Calculated properties

| Compound | Space group | Case | Method | Remark | Result |
|---|---|---|---|---|---|
| Ti2Al3 | C2/m | - | PBEsol | - | bulk modulus B 113 GPa |
| Na₄LiInO₄ | #5 | - | GAM | doubtful: it includes the strain energy of another functional's geometry | ΔE_mix vs. C2/m Li₅InO₄ and C2/m Na₅InO₄ 29.58 meV per atom |
| CaBi2SnO6 | R3 | - | HSE12 | - | lowest zone-center optical phonon frequency (negative if imaginary) 77.60 cm⁻¹ |
| In₂Al₂NAs₃ | #156 | - | AM05 | - | V/N 22.2 Å³ per atom |
| Sn₂Sb₂Te₄Se | #8 | - | PBEsol+D3(BJ) | - | ΔE_mix vs. Cm Sn₂Sb₂Se₅ and Cm Sn₂Sb₂Te₅ 14.56 meV per atom |
| Sn₃Pb₃S₂Se₄ | #5 | - | PET-OMAD-S (machine-learned potential) | doubtful: the cell and its end members may not have kept one structure | ΔE_mix vs. Immm Pb₃SSe₂ and Immm Sn₃SSe₂ -0.793 meV per atom |
| CsRb₂InI₆ | #146 | - | r²SCAN | - | ρ 3.731 g/cc; mean nearest-neighbour distance 3.174 Å; unit cell dimension a 8.987 Å; cell length c 22.53 Å; mean bond length between the In site and its 6 nearest neighbours 2.951 Å |
| SrCoRuGe₂ | #119 | - | HSE06 | - | elastic stiffness coefficient c33 93.44 GPa; elastic stiffness coefficient c44 58.61 GPa; Poisson's ratio (Voigt–Reuss–Hill average) 0.189; longitudinal sound velocity v_l (polycrystalline) 4.790 km s⁻¹; transverse sound velocity v_t of the polycrystalline aggregate 2.967 km s⁻¹; Debye characteristic temperature from elastic data 369.3 K |
| BiTeF | #186 | - | PBEsol | - | V/N 26.7 Å³ per atom |
| SrPd7 | Fm-3m | - | r²SCAN | - | e-ph coupling constant 0.312; mean free path of electrons at 300 K 6.224 nm |
| M-type LuTaO4 | C2/c | -2.4% biaxial strain in the (001) plane, other dimensions held | r²SCAN | without LO-TO splitting | maximum zone-center phonon frequency (no LO-TO splitting) 855 cm⁻¹ |
| ZnSiN2 | R-3m | - | PBEsol | - | V/N 8.5 Å³ per atom |
| CaBe₃ | #194 | - | PBEsol | doubtful: the cell and its end members may not have kept one structure | mixing enthalpy (reference states: Be and Ca, both in space group P63/mmc) 239.0 meV per atom |
| La₂CuAuZn₄Sn₂ | #38 | - | r2SCAN+D3(BJ) | - | V/N 20.9 Å³ per atom |
| ordered HgS₀.₄Se₀.₂Te₀.₄ | #160 | - | Stillinger-Weber (force field) | - | V/N 28.8 Å³ per atom |
| SrCu3O4 | P4/mmm | - | PBEsol | - | E_form -1.15 eV atom⁻¹ |
| beta-zirconium monosilicide | #63 | +2.4% [010] uniaxial strain | AM05 | without LO-TO splitting | maximum zone-center phonon frequency (no LO-TO splitting) 415 cm⁻¹ |
| ordered YNi₂GeSb₀.₅As₀.₅ | #38 | - | PET-OMat-S (machine-learned potential) | - | E_form -0.68 eV atom⁻¹ |
| PdNO₂Cl₆ | #65 | under 1.5 GPa pressure | HSE06+D3(BJ) | - | V/N 20.1 Å³ per atom |
| OsRuFe₂P₈ | #12 | +2% [001] uniaxial strain | SevenNet-0+D3(BJ) (machine-learned potential) | - | lowest zone-center optical phonon frequency (negative if imaginary) -156.3 cm⁻¹ |
| BiTaSe4 | I41/a | - | PBEsol | doubtful: the cell is unstable against strain in DFT | elastic stiffness coefficient c11 85.01 GPa; elastic stiffness coefficient c12 52.05 GPa; elastic stiffness coefficient c13 42.57 GPa; elastic stiffness coefficient c33 60.93 GPa; elastic stiffness coefficient c44 -0.44 GPa |
| zirconium monosulfide | #189 | - | SevenNet-0 (machine-learned potential) | - | E_form -1.12 eV atom⁻¹ |
| Cs₂Ag₂TiS₄ | #21 | - | PBEsol | - | m_e* 0.68 mₑ |
| Cs₂HgCl | #63 | - | PBEsol | without LO-TO splitting | maximum zone-center phonon frequency (no LO-TO splitting) 117 cm⁻¹ |
| ZrMoNiSi₃ | #38 | keeping the ZrHfNiSi₃ lattice | PBEsol | - | density of electronic states g(E) within roughly 0.2 eV on either side of the Fermi level 0.521 states/eV per atom |
| ordered Mg₀.₄Hg₀.₄Zn₀.₂S | #160 | - | HLE17 | - | hole conductivity effective mass (directional harmonic mean) 0.575 mₑ |
| RuRhPt4Al6 | I4/mmm | - | PBEsol | - | density of electronic states g(E) within roughly 0.4 eV on either side of the Fermi level 0.286 states/eV per atom |
| CuZnInSe3 | Cm | - | PBEsol | - | V/N 23.5 Å³ per atom |
| ordered Ga₀.₆Al₀.₄As₀.₆P₀.₄ | #8 | under +0.75% shear between [001] and [010] | HSE06 | without LO-TO splitting | maximum zone-center phonon frequency (no LO-TO splitting) 435 cm⁻¹ |
| Mo₃RhAl₄ | #65 | - | PBEsol | - | E_form -0.30 eV atom⁻¹ |
| Co₅Al | #38 | - | PET-OMat-S (machine-learned potential) | - | V/N 11.2 Å³ per atom |
| Sr2HgI4 | R-3m | - | r2SCAN+rVV10 | - | V/N 45.0 Å³ per atom |